DFT results

Crystal & Symmetry & System & Method & Result \\
\hline
Al3 Mo8 N16 & R-3m & (0001) surface & r2SCAN & vacuum work function 7.13 eV \\
Hf1 N2 Zn1 & P3m1 & - & DD-RSH-CAM with spin-orbit coupling & calculated minimum direct energy gap less the fundamental gap with the dielectric-dependent range-separated hybrid DD-RSH-CAM 0.30 eV \\
Sc3Cu5 & P4/mmm & (111) surface & r2SCAN & γ$_{surf}$ 1.51 J/m2 \\
monoclinic Lu$_{2}$O$_{3}$ & - & (20-1) surface & r2SCAN & γ$_{surf}$ 0.96 J/m2 \\
In6 Li6 Mg6 Se1 Te17 & P1 & - & HSEsol & calculated smallest valence-to-conduction band separation at the same k-point 2.46 eV; calculated electronic band gap E$_{g}$ with SOC included 2.16 eV; crystal density 4.48 g/cc; E$_{compound}$ − E$_{competing}$ phases 28 meV/atom \\
LiPa3O8 & I4/mmm & - & r2SCAN & formation energy per atom -3.70 eV atom⁻¹ \\
Ca1 Ni5 & F-43m & - & r2SCAN & energy cost of the most favourable interchange of two atoms of different species -0.35 eV \\
Hg2Cd2TeSe3 & C2 & - & r²SCANh & net spin moment 0.00 μB/atom \\
Nb7Ru6B8 & P6/m & - & r2SCAN & formation energy per atom -0.67 eV atom⁻¹ \\
hexachlorobenzene (C$_{6}$Cl$_{6}$) & - & - & HSE06 & calculated smallest valence-to-conduction band separation at the same k-point 4.45 eV \\
MgSnI4 & P2/m & - & r2SCAN & formation energy per atom -0.87 eV atom⁻¹ \\
Al2 Cu1 Ga2 Ge8 Li3 N16 & P1 & - & r2SCAN & net spin moment 0.00 μB/atom \\
Hf1 N3 Ta1 & R3c & - & HSE06 & calculated smallest valence-to-conduction band separation at the same k-point 2.78 eV \\
ordered Mg$_{0.8}$Cd$_{0.2}$Te & P3m1 & (11-20) surface & r²SCAN+rVV10 & γ$_{surf}$ 0.42 J/m2 \\
Mo1 O8 Rb1 V1 Zn2 & C2/c & - & r2SCAN & atomic volume 18.2 A^3/atom \\
Y3TaPd12 & P4/mmm & - & r2SCAN & net spin moment 0.00 μB/atom \\
Cd2TeS & Pmc21 & temperature: 300 & r2SCAN & κ$_{ph}$ ∥ c (300 K, BTE, r2SCAN) 3.26 W m-1 K-1 \\
Bi1 Ca1 Cu1 & P6$_{3}$/mmc & - & r²SCAN+rVV10 & shear elastic modulus 34 GPa; Young modulus 83 GPa \\
TiGeSb & P4/nmm & - & r2SCAN & shear elastic modulus 86 GPa; Young modulus 203 GPa \\
N3 O6 Rb2 Zr6 & P6$_{3}$/mcm & (0001) surface & r2SCAN & vacuum work function 2.14 eV \\
Rb6K2Na3InAl4F24 & R3m & - & r2SCAN & net spin moment 0.00 μB/atom \\
ordered Hg$_{0.6}$Cd$_{0.4}$BeTe$_{2}$ & I-42d & - & r²SCAN+rVV10 & shear elastic modulus 25 GPa; Young modulus 64 GPa \\
Pd2 Pt1 Se3 & P4$_{2}$/mbc & - & r2SCAN & crystal density 8.87 g/cc; E$_{compound}$ − E$_{competing}$ phases 7 meV/atom; cohesive energy 3.96 eV atom⁻¹ \\
ordered Ga$_{0.5}$Al$_{0.5}$GeTe$_{0.25}$Se$_{0.75}$ & P2/m & (001) surface & r²SCAN+rVV10 & EA (semi-local DFT) 3.82 eV; semilocal ionisation potential IP = E$_{vac}$ − E$_{V}$ 4.74 eV \\